We ran RPBE//rev-vdW-DF2 on MoOCl4 on Mo3Si(110) with Si termination and an Mo precoverage of 17.7 per nm² (simulation cell of 1.35 nm² in the surface plane) (remark: the same calculation in rev-vdW-DF2 missed its lab check on clean surfaces; an adsorbed state may be short-lived; it may split as it lands) and found that its adsorption energy E_ads (negative = bound) is -5.83 eV and its E_ads − E_ads(clean surface), positive if weaker is -4.20 eV.

We ran r²SCAN ΔSCF on Si on In's site next to interstitial H in CuAu-I ordered InGaAs2 (P-4m2) (In and Ga in alternate (001) planes (the real alloy is mostly random), charge 0, atom: Si with 1 H at 1.52 Å and 4 As at 2.39 to 2.91 Å, part of the defect) (remark: such values missed their lab check; one k-point can split like atoms by about 0.3 eV; the frozen core may make Si's shifts 10 to 20% too large) and found that its Si 2p BE shift referenced to the silicon-on-gallium defect with charge +1 is -0.78 eV, its initial-state contribution to the Si 2p core-level shift relative to substitutional Si on the Ga site in charge state +1 is -0.85 eV and its final-state relaxation contribution to the Si 2p BE shift (reference: Si on the Ga sublattice at charge +1) is 0.07 eV.

When CuZn (Pm-3m) (in tension along [100], other stresses relaxed) is calculated with RPBE (remark: so low a stress is rough, and there may be a later peak), the true axial stress σt under 1% tensile strain is 0.19 GPa, the true axial stress σt under 1.38% tensile strain is 0.28 GPa, the true axial stress σt under 1.75% tensile strain is 0.33 GPa, the true axial stress σt under 2.1% tensile strain is 0.40 GPa, the true axial stress σt under 2.5% tensile strain is 0.44 GPa and the true axial stress σt under 3.1% tensile strain is 0.46 GPa.

We ran PBEsol on r²SCAN geometries on an excess Ti atom in non-crystalline HfSiO4 (charge state q = 0, arithmetic mean over cells) (remark: not checked against measurements; a learned potential made the glass; charge or spin leaves the guest in some cells) and found that its Em for migration 10 Å away from the lowest-energy site is 2.06 eV.

When a Zn atom (bonded to 4 O and 1 H; to 4 O without the defect; 1.97 Å from the defect) at an O vacancy with one H 2.2 Å away (charge -1; as H on metal; the missing O was bonded to 1 Ga and 2 Zn; the metals nearest to the vacant site are In at 1.6 Å, In at 1.8 Å, Ga at 2.5 Å, Zn at 2.6 Å and Zn at 3.2 Å) in amorphous phase of In-Ga-Zn-O with 2:1:3 cation stoichiometry is calculated with HSE06 on r²SCAN geometries (remark: such values missed their lab check; a learned potential made the glass; the structure isn't a minimum in HSE06; metals trap two of the electrons, and in HSE06 such forms are almost never as stable as charge +1; includes a lasting rearrangement of the glass), the C_Q(⁶⁷Zn) is 14.2 MHz.

We ran HSE06 on r²SCAN geometries on an O atom (of a hydroxyl; neighbours Ga at 1.91 Å (which has 4 O), In at 2.29 Å (6 O), In at 2.33 Å (6 O); H at 0.991 Å; 0.99 Å from the defect) at interstitial H (charge +1; as a hydroxyl; nearest metals Ga at 2.4 Å, Ga at 2.5 Å, In at 2.5 Å, Ga at 2.6 Å and In at 2.8 Å) in amorphous In-Ga-O with In:Ga = 1:2 (remark: such values missed their lab check; a learned potential made the glass) and found that its ¹⁷O quadrupolar coupling constant C_Q is -5.01 MHz and its quadrupole asymmetry parameter η is 0.18.

We ran r²SCAN+rVV10 on the reaction Si-H + HBr → Si-Br + H2 of one molecule with one Si-H bond in amorphous H12Si108 (a-Si:H, 10 at.% H) (at one 1.49 Å bond picked for a low transition state, with the attacked Si bonded to H at 1.49, Si at 2.32, Si at 2.32 and Si at 2.35 Å, and the leaving H to 1 Si, with the molecule beside it, before it reacts) (remark: a learned potential made the glass) and found that its distance between the attacked Si and the leaving H is 1.49 angstrom, its Si(attacked)–Br(molecule) distance is 3.94 angstrom, its interatomic distance between the reacting molecule's Br and the migrating H is 1.49 angstrom and its d(H_leaving–H_transferred) is 2.30 angstrom.

When an O vacancy with added N near the interface of orthorhombic Hf0.5Zr0.5O2(100) on amorphous SiO2 (0.3 Å into the orthorhombic Hf0.5Zr0.5O2 from interface 1) is calculated with r²SCAN (remark: one site in one model; the passivant doesn't stay bonded at the defect; includes a wider rearrangement of the stack; its depth differs with its charge; the same calculation in HSE06 missed its lab check), the CTL (+5/+3) relative to the o-Hf0.5Zr0.5O2 VBM is 0.98 eV.

When a C atom (bonded to 3 H and N; one of 4 alike) of intact adsorbed SiMe2(NMe2)2 on ZnO(10-10) (wurtzite), fluorinated, 11.9 F per square nanometre (surface coverage 0.75 nm⁻²) is calculated with r²SCAN ΔSCF on r²SCAN+rVV10 geometries (remark: not checked against measurements; the surface is metastable, as it has a lower form; a bond of the surface opens), the C 1s XPS chemical shift vs. C bonded to 3 H and one N in gas-phase BDMADMS is 0.83 eV, the initial-state term of the carbon 1s core-level shift (CLS), taking carbon bonded to 3 H and N in an isolated (CH₃)₂Si[N(CH₃)₂]₂ molecule as zero is 1.83 eV and the screening contribution to ΔBE(C 1s) relative to C bonded to 3 H and N in gaseous (CH3)2Si[N(CH3)2]2 is -1.00 eV.

When a 3-atom Rh cluster on α-cristobalite SiO2(101) with 4.9 NH2 per nm² (lowest form found, unreacted with the surface) is calculated with r²SCAN+rVV10 (remark: this method missed its lab check; may include a change of the surface itself; an atom lies within the surface; rests on an intact structure that is metastable against reacting with the surface; the surface is metastable, as it has a lower form), the energy to remove one atom from the cluster as an isolated adatom is 0.41 eV.

We ran harmonic transition-state theory on rev-vdW-DF2 on the reaction Ir(acac)3* + O* → Ir(CH3C(O)CC(CH3)O)(acac)2* + OH* on Ir(211) precovered with 5.5 O per nm² (1.82 nm² cell, acac: acetylacetonate) (remark: this method missed its lab check on clean surfaces' barriers; the layer rearranges into a higher form than its reference, and a lower one may exist; the search may have missed a lower arrangement of the layer; may be too fast, as any rise to the separated fragments isn't counted) and found that its log10 of the forward rate constant in s⁻¹ at 200 °C, per site at unit coverages is 4.4, its log10 of the forward rate constant in s⁻¹ at 300 °C, per site at unit coverages is 6.0 and its log10 of the forward rate constant in s⁻¹ at 400 °C, per site at unit coverages is 7.1.

We ran HSE06 (relaxed in HSE06) on hydrogen interstitial (H_i) in amorphous In-Sb oxide with In:Sb = 5:1 (remark: a learned potential made the glass; probably too shallow; leaves out levels buried in the valence band) and found that its σ of the occupied KS level of H over sites, charge -1 is 0.19 eV.

When Zr substituting for Al at the Σ5 (310)[001] symmetric tilt grain boundary in CsCl-type RhAl (one solute atom per 0.84 nm²) is calculated with GGA-PBEsol (remark: not checked against measurements), the Rice-Wang change in work of separation per solute atom, solute at its most stable site on either fracture surface (negative if embrittling) is 0.16 eV.

We ran r²SCAN+rVV10 on Sb_6 cluster on the clean GaAs(110) surface (lowest-energy flat-lying configuration) and found that its shortest Sb-Sb distance in the cluster is 2.83 angstrom, its min. distance to a surface gallium atom is 2.62 angstrom, its total Bader charge of the cluster is 0.25 e, its total Hirshfeld spin moment of the cluster is 0.0 μ_B and its cluster–support adhesion energy, E_adh (gas-phase cluster fixed in the adsorbed geometry as reference, positive for binding) is 7.36 eV.

We ran r²SCAN on SiGe (F-43m) with V on 1.56% of the Ge sites (3.7×10²⁰ cm⁻³) (ordered alloy, periodic array of neutral dopants, at the undoped r2SCAN lattice) (remark: not checked against measurements) and found that its direction-averaged linear strain of the lattice at zero stress is 0.058 %, its dopant lattice expansion coefficient β = (Δa/a)/N is 1.60 Å3 and its calculated shift in band-gap energy when only the dopants' lattice strain is included is 0.003 eV.

When N trapped at a vacancy of C in TiC (Fm-3m) (N next to 6 Ti) is calculated with RPBE on rescaled r²SCAN geometries (remark: not checked against measurements; the lowest interstitial has a host atom off its site, which may take a high barrier to reach; in the undisturbed crystal it would dissolve less, bind to vacancies much more strongly and perhaps move faster), the Eb of interstitial N to the vacancy (no ZPE, Eb > 0 for attraction) is 3.57 eV and the zero-point-corrected vacancy binding energy E_bind of interstitial N (ZPE from r2SCAN, positive when binding is favorable) is 3.58 eV.

We ran LAK on r²SCAN geometries on an O atom (bonded to 2 In and 1 Zn; to 2 In and 2 Zn without the defect; 3.00 Å from the defect) at an O vacancy holding one H (charge -1; as H on metal; the missing O was bonded to 2 In and 2 Zn; nearest metals Zn at 1.7 Å, In at 2.2 Å, Zn at 2.3 Å, In at 2.6 Å and Zn at 3.7 Å) in amorphous In-Ga-Zn oxide (In:Ga:Zn = 3:1:1) (remark: such values missed their lab check; a learned potential made the glass; it may ionize in a larger cell; metals trap two of the electrons, and in HSE06 such forms are almost never as stable as charge +1) and found that its ¹⁷O quadrupolar coupling constant C_Q is 4.05 MHz.

We ran HISS on a •As≡Ga2Al dangling bond with an added H, near the Al2O3/GaAs(001) interface with As termination (1.0 Å inside GaAs from interface 2, where its bottom As-terminated (001) surface meets Al2O3) (remark: one site in one model; shallow levels aren't counted; a lower structure may be missing) and found that its lowest-energy charge state with the Fermi level at the GaAs valence band edge is 2 e and its stable charge state at the CBM of GaAs is 0.00 e.

We ran r²SCAN ΔSCF on a scandium atom occupying a hafnium lattice site neighboring a strontium atom occupying a hafnium lattice site in HfZrO4 (#7) (polar orthorhombic phase, Hf and Zr in alternate (001) planes, charge -1, atom: Sc with 8 O at 2.00 to 2.71 Å, part of the defect) (remark: such values missed their lab check, which had only other elements) and found that its Sc 2p BE shift referenced to the scandium-on-hafnium defect with charge -1 is -0.01 eV, its initial-state contribution to the Sc 2p core-level shift relative to substitutional Sc on the Hf site in charge state -1 is -0.06 eV and its final-state relaxation contribution to the Sc 2p BE shift (reference: Sc on the Hf sublattice at charge -1) is 0.05 eV.

We ran GGA-PBEsol on Pca2₁ ZrO2 with 6.25% Y on cation sites and 3.12% Cl on anion sites (stress-free, Zr30Y2O62Cl2 SQS supercell, one configuration) (remark: not checked against measurements) and found that its lattice constant a is 5.297 angstrom, its b is 5.101 angstrom and its c is 5.109 angstrom.

When the gas-phase dissociative electron attachment e⁻ + Mo(NtBu)Me → MoMe⁻ + NtBu is calculated with CCSD(T)//ωB97X-D3(BJ) (remark: not checked against measurements; some of this molecule's thresholds have a large triples correction), the thermodynamic threshold energy at 0 K is 3.84 eV.

When La on Hf's site next to interstitial Cu in monoclinic HfO2 (P21/c) (charge 0, atom: Cu with 5 O at 1.96 to 2.49 Å and 3 Hf at 2.50 to 2.79 Å, part of the defect) is calculated with r²SCAN ΔSCF (remark: such values missed their lab check, which had only other elements), the Cu 2p BE shift referenced to the copper-on-hafnium defect with charge -3 is 2.84 eV, the initial-state contribution to the Cu 2p core-level shift relative to substitutional Cu on the Hf site in charge state -3 is 3.11 eV and the final-state relaxation contribution to the Cu 2p BE shift (reference: Cu on the Hf sublattice at charge -3) is -0.27 eV.

When an antiparallel bilayer of GaSe-type AlSe on PtSe2 in AbC CbbC stacking (sites lettered from the bottom, anions in capitals, strained to a common lattice) is calculated with r²SCAN+rVV10 (remark: not checked against measurements), the energy relative to AbC AccA stacking is 72.53 meV per unit cell, the interlayer distance between facing atomic planes is 3.927 angstrom and the ΔV (top vacuum − bottom vacuum) is 86.1 mV.

We ran rev-vdW-DF2 with HSE06 band edges on a nitrogen atom occupying a sulfur lattice site in B1 PbS (using elemental reference phases for the atomic chemical potentials) (remark: not checked against measurements) and found that its formation energy for EF in the middle of the band gap is 3.04 eV and its lowest-formation-energy charge state at midgap is -1 e.

We ran r²SCAN+rVV10 on the band of the umbrella of CH3 bonded to C (one mode per cell) at the reacting site before the step Et* + H* → C2H6 (earlier: C2H6 dissociates at a bond to H) on adsorbate-free Ru(0001) (lateral cell size 1.0 nm²) (remark: not checked against measurements) and found that its IIR per cell (E ⊥ surface) is 0.5 km/mol.

We ran HSE06 at r²SCAN's lattice on Na on Ca's site next to interstitial H in CaF2 (Fm-3m) (charge 0, C2v symmetry, local vibrational mode: the highest of 4, an asymmetric F-H-F stretch) and found that its harmonic wavenumber is 1612 cm^-1.

When the elementary step Ru(cyclo[C(CH2CH2)CHCHCHCH])* → Ru* + cyclo[C(CH2CH2)CHCHCHCH]* over RuAl(110) with mixed Al/Ru termination is calculated with r²SCAN+rVV10//rev-vdW-DF2 (remark: this method puts whole depositions too far uphill; the slab's lower magnetic state isn't used), the ΔEr (each adsorbed species calculated separately) is 0.75 eV.

When a 6-layer WSe2 film with stacking AbA BcB AbA CaC BcB CaC, lettered from the bottom (anion positions in capital letters, lowest atomic plane first) is calculated with rev-vdW-DF2 with spin-orbit coupling (remark: not checked against measurements), the ⟨φ⟩_2 − ⟨φ⟩_1 (layer averages of the electrostatic potential at the atoms, numbered from the lowest layer) is -40.4 mV, the ⟨φ⟩_3 − ⟨φ⟩_2 (layer averages of the electrostatic potential at the atoms, numbered from the lowest layer) is 51.0 mV, the ⟨φ⟩_4 − ⟨φ⟩_3 (layer averages of the electrostatic potential at the atoms, numbered from the lowest layer) is 52.9 mV, the ⟨φ⟩_5 − ⟨φ⟩_4 (layer averages of the electrostatic potential at the atoms, numbered from the lowest layer) is 51.4 mV and the ⟨φ⟩_6 − ⟨φ⟩_5 (layer averages of the electrostatic potential at the atoms, numbered from the lowest layer) is -59.9 mV.

We ran HSE06 ΔSCF on a Ga atom (bonded to 3 N at 1.91 to 1.93 Å and 1 O at 2.03 Å; bonded to the added O; 1.0 Å into the GaN from the interface at the Ga face (0001) of GaN) at an N vacancy with added O (charge +1; 1.6 Å into the GaN from the interface at the Ga face (0001) of GaN) in a stack of Al0.25Ga0.75N grown pseudomorphically on GaN(0001) (remark: atoms' shifts narrowly missed their lab check; one small model of the interface; the alloy is an ordered stand-in) and found that its Ga 2p core-level shift (CLS) from the mean binding energy inside the GaN in the absence of the defect is 0.99 eV.

We ran HSE on V_O with 2 added H near the a-ZrO2/a-SiO2 interface (in the amorphous ZrO2, 0.3 Å away from interface 1) (remark: one site in one model; a metastable level; this method missed its lab check) and found that its E(+1/0) − EV, with EV of amorphous ZrO2 is 1.92 eV.

When a lanthanum atom occupying a hafnium lattice site neighboring hydrogen in an interstitial position in zircon-type HfSiO4 (charge 0, C1 symmetry, local vibrational mode: the highest of 4, mainly a stretch of O-H) is calculated with r²SCAN (remark: rough, as the stretch pulls hard on its neighbours), the harmonic wavenumber is 3227 cm^-1, the harmonic vibrational frequency (96-site supercell, single k-point) is 3145 cm^-1, the harmonic wavenumber with deuterium substituted for the hydrogen atom of the defect is 2350 cm^-1 and the harmonic LVM frequency with one ¹⁶O located 0.99 Å from the defect H replaced by ¹⁸O is 3216 cm^-1.

When the reaction Co(EtCp)2(g) + 2 SiCl4(g) + 9 H2(g) → CoSi2(s) + 7 C2H4(g) + 8 HCl(g) is calculated with RPBE//rev-vdW-DF2 (remark: this method missed its lab check, putting depositions too far uphill), the reaction energy from total electronic energies is 4.66 eV, the Gibbs free energy of reaction at 200 °C and 1 bar partial pressure of each gas is 1.95 eV, the Gibbs free energy of reaction at 300 °C and 1 bar partial pressure of each gas is 1.28 eV and the Gibbs free energy of reaction at 400 °C and 1 bar partial pressure of each gas is 0.64 eV.